DFT results

Crystal	Symmetry	Case	Method	Density of states within about 0.4 eV of the Fermi level [states/eV per atom]
tetragonal Zn4CaSi3	No. 123	As-for-Si substitution (5-fold site), dopant: As, 16.7%	HSE12s	0.163
Zr2NbMo3N6	P312	Sn substituting for Zr (site 1 of 2), 1 in 6	DFT-r2SCAN	0.364
tetragonal AlMg3Sr4	No. 123	neutral vacant Mg site (8-fold site), 32-atom host supercell	r2SCAN+SOC	0.736
PtPb3Bi	P42/mnm	-	DFT-r2SCAN	0.415